First-principles data

| Compound | Space group | Case | Method | Remark | Result |
|---|---|---|---|---|---|
| VAlLa3S7 | No. 173 | evaluated at temperature T = 600 K | r²SCAN | - | lattice thermal conductivity 1.2 W/(m K); isotopically pure lattice thermal conductivity 1.2 W/(m K); lattice thermal conductivity in 100 nm grains 0.99 W/(m K); lattice thermal diffusivity 0.69 mm²/s; isochoric heat capacity 1.76 MJ/(m³ K); heat capacity weighted anharmonic linewidth percent of frequency 3.1 |
| URh2O6 | No. 136 | - | r²SCAN | - | highest phonon frequency 728 cm-1; mean phonon frequency 372 cm-1; Debye temperature of the mean phonon frequency 714 K; widest phonon gap 75 cm-1; zero point energy 69.2 meV/atom; isochoric specific heat at 298 K 0.312 J/(g K) |
| AgYBaTe2S | No. 63 | - | r2SCAN+rVV10 | - | theoretical least direct gap with spin-orbit coupling 1.51 eV |
| RhBiS | No. 198 | - | r²SCAN | without LO-TO splitting | top optical phonon 312 cm⁻¹ |
| apatite-type Sr5As3O12F | - | - | r²SCAN | - | highest phonon frequency 877 cm-1; highest longitudinal phonon frequency at gamma 877 cm-1; mean phonon frequency 337 cm-1; Debye temperature of the mean phonon frequency 646 K; widest phonon gap 347 cm-1; zero point energy 62.7 meV/atom |
| TiZrN2 | No. 123 | - | r²SCAN | - | phonon energy below which half of the resistivity at 77 K lies 15 meV |
| PdP2O6 | No. 53 | electrons as charge carriers | HSE06 + SOC | The electrons are so heavy that they may hop rather than move in bands, which the calculation assumes | Seebeck coefficient at 600 K (doping 1e+18 per cm³) -784 μV/K; Seebeck coefficient at 600 K (doping 1e+19 per cm³) -586 μV/K; Seebeck coefficient at 600 K (doping 1e+20 per cm³) -387 μV/K; Seebeck coefficient at 600 K (doping 1e+21 per cm³) -189 μV/K |
| ZnBeGe2As4 | No. 121 | - | r²SCAN | - | nearest neighbours (Be–As) 2.25 Å; nearest neighbours (Zn–As) 2.42 Å; nearest neighbours (Ge–As) 2.45 Å |
| Th(HSO4)2(SO4) | P-1 | - | r²SCAN | - | highest polar longitudinal frequency 3561 cm-1 |
| Ga2BiOF7 | No. 44 | electrons as charge carriers | HSE06 + SOC | - | Seebeck coefficient at 900 K (doping 1e+18 per cm³) -786 μV/K; Seebeck coefficient at 900 K (doping 1e+19 per cm³) -588 μV/K; Seebeck coefficient at 900 K (doping 1e+20 per cm³) -390 μV/K; Seebeck coefficient at 900 K (doping 1e+21 per cm³) -192 μV/K |
| double perovskite OsLa2LiO6 | - | evaluated at temperature T = 300 K | r²SCAN | - | cubic forces at classical thermal displacements percent of harmonic 16; four phonon percent of heat carrying phonons scattering 6; tunnelling percent of conductivity 11 |
| BeZnGe2N4 | No. 82 | - | HSE | - | electronic permittivity 5.04; refractive index 2.25; birefringence 0.028; reflectance below the gap 0.147; electronic polarisability 11.2 Å³ per formula unit |
| ZrW2O8 | P213 | electrons | r2SCAN + SOC | - | Seebeck coefficient at 600 K (doping 1e+18 per cm³) -761 μV/K; Seebeck coefficient at 600 K (doping 1e+19 per cm³) -562 μV/K; Seebeck coefficient at 600 K (doping 1e+20 per cm³) -363 μV/K; Seebeck coefficient at 600 K (doping 1e+21 per cm³) -157 μV/K |
| ThOTe (thorium oxide telluride) | No. 129 | - | r²SCAN | - | strongest infrared line 270 cm-1; strongest infrared line's intensity 1422 km/mol; total infrared intensity 2627 km/mol; highest polar longitudinal frequency 549 cm-1 |
| elpasolite ScNaK2F6 | - | hole transport | r2SCAN + SOC | The holes are so heavy that they may hop rather than move in bands, which the calculation assumes | Seebeck coefficient at 300 K (doping 1e+18 per cm³) 827 μV/K; Seebeck coefficient at 300 K (doping 1e+19 per cm³) 629 μV/K; Seebeck coefficient at 300 K (doping 1e+20 per cm³) 431 μV/K; Seebeck coefficient at 300 K (doping 1e+21 per cm³) 233 μV/K |
| Sn3Mg2O8 | No. 186 | evaluated at temperature T = 300 K | r²SCAN | - | lattice thermal conductivity (a) 14 W/(m K); lattice thermal conductivity (b) 14 W/(m K); lattice thermal conductivity (c) 7.2 W/(m K) |